Computed values

Within PET-MAD-S 1.6 (machine-learned potential), CdSnAsSb [#24] is found to have a polycrystalline shear modulus in the Voigt-Reuss-Hill approximation of 20.17 GPa, a Hill-averaged Young's modulus of 52.90 GPa, a Poisson's ratio (Voigt–Reuss–Hill average) of 0.312, a speed of sound (longitudinal, polycrystalline) of 3.616 km/s, a polycrystalline shear wave velocity of 1.891 km/s and a θ_D from elastic constants of 199.4 K.
InGaBi2 [I-42d] was studied in PET-OMat-S (machine-learned potential), where its polycrystalline shear modulus in the Voigt-Reuss-Hill approximation equals 15.17 GPa, its Hill-averaged Young's modulus equals 39.35 GPa, its elastic stiffness constant C11 equals 45.45 GPa, its elastic stiffness constant C12 equals 25.65 GPa, its elastic stiffness constant C13 equals 25.91 GPa and its elastic stiffness constant C33 equals 44.64 GPa.
Within PET-OMat-S (machine-learned potential), CdInPTe [#160] is found to have a polycrystalline shear modulus in the Voigt-Reuss-Hill approximation of 17.53 GPa, a Hill-averaged Young's modulus of 46.29 GPa, an elastic stiffness constant C11 of 70.55 GPa, an elastic stiffness constant C12 of 27.52 GPa, an elastic stiffness constant C13 of 27.11 GPa and an elastic stiffness constant C33 of 83.20 GPa.
Within MACE-MPA-0 (machine-learned potential), Sr₂AuO₂I [#166] is found to have a polycrystalline shear modulus in the Voigt-Reuss-Hill approximation of 14.76 GPa, a Hill-averaged Young's modulus of 39.43 GPa, an elastic stiffness constant C11 of 65.63 GPa, an elastic stiffness constant C12 of 33.00 GPa, an elastic stiffness constant C13 of 24.76 GPa and an elastic stiffness constant C33 of 64.30 GPa.
In₄GaN₅ [#12] was studied in PET-OMat-S (machine-learned potential), where its polycrystalline shear modulus in the Voigt-Reuss-Hill approximation equals 89.99 GPa, its Hill-averaged Young's modulus equals 227.5 GPa, its Poisson's ratio (Voigt–Reuss–Hill average) equals 0.264, its speed of sound (longitudinal, polycrystalline) equals 5.925 km/s, its polycrystalline shear wave velocity equals 3.354 km/s and its θ_D from elastic constants equals 479.3 K.
CsRbLi₂Se₂ [#99] was studied in SevenNet-l3i5 (machine-learned potential), where its polycrystalline shear modulus in the Voigt-Reuss-Hill approximation equals 11.78 GPa, its Hill-averaged Young's modulus equals 29.25 GPa, its elastic stiffness constant C11 equals 39.79 GPa, its elastic stiffness constant C12 equals 8.37 GPa, its elastic stiffness constant C13 equals 12.74 GPa and its elastic stiffness constant C33 equals 24.82 GPa.
Within PET-OMat-S (machine-learned potential), Nb₃Mo₃CuAl [#25] is found to have a polycrystalline shear modulus in the Voigt-Reuss-Hill approximation of 55.75 GPa, a Hill-averaged Young's modulus of 151.0 GPa, a Poisson's ratio (Voigt–Reuss–Hill average) of 0.354, a speed of sound (longitudinal, polycrystalline) of 5.420 km/s, a polycrystalline shear wave velocity of 2.573 km/s and a θ_D from elastic constants of 340.6 K.
Y₂Si₂S₇ [#12] was studied in SevenNet-l3i5 (machine-learned potential), where its polycrystalline shear modulus in the Voigt-Reuss-Hill approximation equals 22.21 GPa, its Hill-averaged Young's modulus equals 58.51 GPa, its Poisson's ratio (Voigt–Reuss–Hill average) equals 0.317, its speed of sound (longitudinal, polycrystalline) equals 5.469 km/s, its polycrystalline shear wave velocity equals 2.830 km/s and its θ_D from elastic constants equals 322.8 K.
CaTiPd₂ [#123] was studied in MACE-MPA-0 (machine-learned potential), where its polycrystalline shear modulus in the Voigt-Reuss-Hill approximation equals 34.20 GPa, its Hill-averaged Young's modulus equals 89.41 GPa, its elastic stiffness constant C11 equals 111.2 GPa, its elastic stiffness constant C12 equals 56.98 GPa, its elastic stiffness constant C13 equals 54.34 GPa and its elastic stiffness constant C33 equals 146.0 GPa.
Within DFT-HSE06, RuGe₂ [#12] is found to have a polycrystalline shear modulus in the Voigt-Reuss-Hill approximation of 117.3 GPa, a Hill-averaged Young's modulus of 286.4 GPa, a Poisson's ratio (Voigt–Reuss–Hill average) of 0.220, a speed of sound (longitudinal, polycrystalline) of 6.058 km/s, a polycrystalline shear wave velocity of 3.628 km/s and a θ_D from elastic constants of 481.4 K.
VIn₃O₄Cl₄ [#42] was studied in rVV10, where its polycrystalline shear modulus in the Voigt-Reuss-Hill approximation equals 23.89 GPa, its Hill-averaged Young's modulus equals 59.51 GPa, its maximum spin magnetic moment on a single atom equals 1.561 μ_B and its Poisson's ratio (Voigt–Reuss–Hill average) equals 0.245.
Within PET-OMat-S (machine-learned potential), Al₃InP₃Sb [#25] is found to have a polycrystalline shear modulus in the Voigt-Reuss-Hill approximation of 36.68 GPa, a Hill-averaged Young's modulus of 92.83 GPa, a maximum zone-centre vibrational frequency of the computational cell of 426.5 1/cm, an alloy formation enthalpy from the Pmm2 parent compounds In₄P₃Sb and Al₄P₃Sb of 6.431 meV atom⁻¹, a Poisson's ratio (Voigt–Reuss–Hill average) of 0.265 and an estimated Vickers hardness (empirical correlation) of 5.539 GPa.
Sc4CSe3 [Cmmm] was studied in MACE-MPA-0 (machine-learned potential), where its polycrystalline shear modulus in the Voigt-Reuss-Hill approximation equals 64.64 GPa, its Hill-averaged Young's modulus equals 158.4 GPa, its Poisson's ratio (Voigt–Reuss–Hill average) equals 0.226, its speed of sound (longitudinal, polycrystalline) equals 6.122 km/s, its polycrystalline shear wave velocity equals 3.644 km/s and its θ_D from elastic constants equals 455.9 K.
Within DFT-PBEsol, Cs₂Na₃LiAs₂ [#6] is found to have a polycrystalline shear modulus in the Voigt-Reuss-Hill approximation of 6.95 GPa, a Hill-averaged Young's modulus of 18.11 GPa, a Poisson's ratio (Voigt–Reuss–Hill average) of 0.303, a speed of sound (longitudinal, polycrystalline) of 2.749 km/s, a polycrystalline shear wave velocity of 1.462 km/s and a θ_D from elastic constants of 154.2 K.
half-Heusler TiPtSn was studied in PET-OMAD-S (machine-learned potential), where its polycrystalline shear modulus in the Voigt-Reuss-Hill approximation equals 54.96 GPa, its Hill-averaged Young's modulus equals 146.2 GPa, its elastic stiffness constant C11 equals 203.3 GPa, its elastic stiffness constant C12 equals 112.8 GPa, its elastic stiffness constant C44 equals 62.61 GPa and its Poisson's ratio (Voigt–Reuss–Hill average) equals 0.330.
MgCd₅S₂Te₄ [#156] was studied in DFT-PBEsol, where its polycrystalline shear modulus in the Voigt-Reuss-Hill approximation equals 13.69 GPa, its Hill-averaged Young's modulus equals 37.24 GPa, its elastic stiffness constant C11 equals 63.10 GPa, its elastic stiffness constant C12 equals 36.50 GPa and its elastic stiffness constant C13 equals 31.98 GPa.